Simulation summary

1. Ga DB backed by three N atoms near the GaN(0001)/HfO2 interface, 0.7 Å into the GaN from interface 1, the Ga face, (0001), of GaN against HfO2, total charge 0, reaction: Ga-H + HF → Ga-F + H2: r2SCAN + transition-state theory with a kT/h prefactor (remark: one path at one site in one model; not checked against measurements) log10 of the zero-point-corrected forward rate per second (at 125 °C) 4.2, log10 of the zero-point-corrected forward rate per second (at 400 °C) 8.0, log10 of the zero-point-corrected reverse rate per second (at 125 °C) -2.4, log10 of the zero-point-corrected reverse rate per second (at 400 °C) 4.1
2. normal O site near the interface of an amorphous SiO2 film on amorphous InGaZnO4 (model 2), 2.9 Å into the amorphous SiO2 from interface 1, total charge +1, reaction: O-H → H on another O, sought towards the channel's middle: r2SCAN + transition-state theory with a kT/h prefactor (remark: one path at one site in one model; only one step of a longer route, starting from an intermediate; not checked against measurements) log10 of the zero-point-corrected forward rate per second (at 125 °C) 4.7, log10 of the zero-point-corrected forward rate per second (at 400 °C) 8.3, log10 of the zero-point-corrected reverse rate per second (at 125 °C) -10.4, log10 of the zero-point-corrected reverse rate per second (at 400 °C) -0.6
3. an As dangling bond (backed by two Ga and one Al) near the interface of Al2O3 on As-terminated GaAs(001), 1.0 Å into the GaAs from interface 2, the lower As-terminated (001) face of GaAs against Al2O3, total charge 0, reaction: As-H + H′2 → As-H′ + HH′: HSE06 + transition-state theory with a kT/h prefactor (remark: one path at one site in one model; more than one step, with one saddle converged; not checked against measurements) log10 of the zero-point-corrected forward rate per second (at 125 °C) -5.7, log10 of the zero-point-corrected forward rate per second (at 400 °C) 2.2, log10 of the zero-point-corrected reverse rate per second (at 125 °C) -7.9, log10 of the zero-point-corrected reverse rate per second (at 400 °C) 0.8
4. an N dangling bond (backed by three Al) near the interface of Al2O3 on Al0.25Ga0.75N(0001), 1.1 Å into the Al0.25Ga0.75N from interface 2, the N face, (000-1), of Al0.25Ga0.75N against Al2O3, total charge 0, reaction: N-H → bare N + H on a nearby anion: HISS + transition-state theory with a kT/h prefactor (remark: one path at one site in one model; not checked against measurements) log10 of the zero-point-corrected forward rate per second (at 125 °C) -7.8, log10 of the zero-point-corrected forward rate per second (at 400 °C) 0.9, log10 of the zero-point-corrected reverse rate per second (at 125 °C) 8.5, log10 of the zero-point-corrected reverse rate per second (at 400 °C) 10.5
5. Si dangling bond back-bonded to two Si and one O near the SiO2/Si(001) interface, 1.2 Å into the Si from interface 1, total charge 0, reaction: Si-F + H2O → Si-OH + HF: r2SCAN+rVV10 + transition-state theory with a kT/h prefactor (remark: one path at one site in one model; not checked against measurements) log10 of the zero-point-corrected forward rate per second (at 125 °C) -4.5, log10 of the zero-point-corrected forward rate per second (at 400 °C) 2.8, log10 of the zero-point-corrected reverse rate per second (at 125 °C) 0.3, log10 of the zero-point-corrected reverse rate per second (at 400 °C) 5.7
6. Ge dangling bond backed by two Ge atoms and one Si atom near the interface of SiO2 on Si0.25Ge0.75(001) at its own lattice constant, 0.5 Å into the Si0.25Ge0.75 from interface 2, total charge 0, reaction: Ge-H → bare Ge + H in a nearby bond: HISS + transition-state theory with a kT/h prefactor (remark: one path at one site in one model; more than one step, with one saddle converged; the same calculation in HSE06 missed its lab check) log10 of the zero-point-corrected forward rate per second (at 125 °C) -16.5, log10 of the zero-point-corrected forward rate per second (at 400 °C) -4.3
7. O vacancy in the near-interface region of SiO2 on polar-face GaN, 6.1 Å into the amorphous SiO2 from interface 1, the Ga face, (0001), of GaN against SiO2, total charge 0, reaction: Si-Si + H2 → Si-H + H-Si: HSE06 + transition-state theory with a kT/h prefactor (remark: one path at one site in one model; may include a change elsewhere in the stack; not checked against measurements) log10 of the zero-point-corrected forward rate per second (at 125 °C) -12.7, log10 of the zero-point-corrected forward rate per second (at 400 °C) -2.0, log10 of the zero-point-corrected reverse rate per second (at 125 °C) -34.8, log10 of the zero-point-corrected reverse rate per second (at 400 °C) -15.0
8. regular Si-O bond adjacent to the HfO2/Si(001) interface, 0.4 Å into the Si from interface 1, the upper (001) face of Si against HfO2, total charge 0, reaction: Si-O + H2 → Si-H + H-O: RPBE + transition-state theory with a kT/h prefactor (remark: one path at one site in one model; not checked against measurements) log10 of the zero-point-corrected forward rate per second (at 125 °C) -13.6, log10 of the zero-point-corrected forward rate per second (at 400 °C) -2.6
9. Si dangling bond (Ge, O, Si back bonds) near the interface in HfO2/SiO2/Si0.75Ge0.25(001) strained to match Si, 0.6 Å into the Si0.75Ge0.25 from interface 1, the upper (001) face of Si0.75Ge0.25 against SiO2, total charge 0, reaction: Si-H + H2S → Si-SH + H2: RPBE + transition-state theory with a kT/h prefactor (remark: one path at one site in one model; an end point may not be fully relaxed; the reactants have a lower arrangement; not checked against measurements) log10 of the zero-point-corrected forward rate per second (at 125 °C) -32.1, log10 of the zero-point-corrected forward rate per second (at 400 °C) -13.5
10. dangling bond on a Si atom bound to one other Si and two O atoms in the vicinity of the SiO2 interface on (110) Si0.75Ge0.25 pseudomorphic to Si, 1.4 Å into the amorphous SiO2 from interface 1, total charge 0, reaction: Si-H + HCl → Si-Cl + H2: RPBE + transition-state theory with a kT/h prefactor (remark: one path at one site in one model; not checked against measurements) log10 of the zero-point-corrected forward rate per second (at 125 °C) -2.2, log10 of the zero-point-corrected forward rate per second (at 400 °C) 4.2
11. a Si dangling bond (backed by two Si and one O) near the interface of HfSiO4 on Si(001), 0.6 Å into the Si from interface 2, the lower (001) face of Si against HfSiO4, total charge 0, reaction: Si-H + HF → Si-F + H2: r2SCAN+rVV10 + transition-state theory with a kT/h prefactor (remark: one path at one site in one model; an end point may not be fully relaxed; more than one step, with one saddle converged; HSE06 and r2SCAN have different tops; not checked against measurements) log10 of the zero-point-corrected forward rate per second (at 125 °C) -3.6, log10 of the zero-point-corrected forward rate per second (at 400 °C) 3.4, log10 of the zero-point-corrected reverse rate per second (at 125 °C) -15.1, log10 of the zero-point-corrected reverse rate per second (at 400 °C) -3.4
12. regular aluminum–oxygen bond near the interface of amorphous Al2O3 on SnO(001), 0.4 Å into the amorphous Al2O3 from interface 1, total charge 0, reaction: Al-O + H2 → Al-H + H-O: HSE06+D3(BJ) + transition-state theory with a kT/h prefactor (remark: one path at one site in one model; an end point may not be fully relaxed; may include a change elsewhere in the stack; not checked against measurements) log10 of the zero-point-corrected forward rate per second (at 125 °C) 9.1, log10 of the zero-point-corrected forward rate per second (at 400 °C) 10.9
13. dangling bond on a silicon atom with two nitrogen and one oxygen nearest neighbors, in the vicinity of the Si4O5N2/Si(001) interface, 1.9 Å into the amorphous Si4O5N2 from interface 1, total charge 0, reaction: Si-Cl + H2O → Si-OH + HCl: HSE06 + transition-state theory with a kT/h prefactor (remark: one path at one site in one model; more than one step, with one saddle converged; not checked against measurements) log10 of the zero-point-corrected forward rate per second (at 125 °C) -9.7, log10 of the zero-point-corrected forward rate per second (at 400 °C) -0.2, log10 of the zero-point-corrected reverse rate per second (at 125 °C) -15.2, log10 of the zero-point-corrected reverse rate per second (at 400 °C) -3.5
14. V_O defect in the interface region of a-Al2O3 on a-SiO2, 5.2 Å into the amorphous Al2O3 from interface 1, total charge 0, reaction: among the atoms of the O vacancy + H2, a step that breaks Al-O, Al-H, Al-H, Al-O, Al-H and Al-O and forms Al-O, Al-O, Al-O and Al-H: r2SCAN + transition-state theory with a kT/h prefactor (remark: one path at one site in one model; a more direct path may be much lower; more than one step, with one saddle converged; not checked against measurements) log10 of the zero-point-corrected forward rate per second (at 125 °C) 1.7, log10 of the zero-point-corrected forward rate per second (at 400 °C) 6.5
15. V_O defect in the interface region of a-La2O3 on a-SiO2, 6.1 Å into the amorphous La2O3 from interface 1, total charge +2, reaction: H in the O vacancy + H on a nearby anion → the vacancy + H2: HISS + transition-state theory with a kT/h prefactor (remark: one path at one site in one model; not checked against measurements) log10 of the zero-point-corrected forward rate per second (at 125 °C) -3.9, log10 of the zero-point-corrected forward rate per second (at 400 °C) 3.2
16. an N vacancy near the interface of pseudomorphic Al0.25Ga0.75N on GaN(0001), 0.9 Å into the GaN from interface 2, the N face, (000-1), of GaN against Al0.25Ga0.75N, total charge +2, reaction: H in the N vacancy → the vacancy + H on a nearby anion: HSE06 + transition-state theory with a kT/h prefactor (remark: one path at one site in one model; not checked against measurements) log10 of the zero-point-corrected forward rate per second (at 125 °C) -16.2, log10 of the zero-point-corrected forward rate per second (at 400 °C) -4.1, log10 of the zero-point-corrected reverse rate per second (at 125 °C) 3.6, log10 of the zero-point-corrected reverse rate per second (at 400 °C) 7.6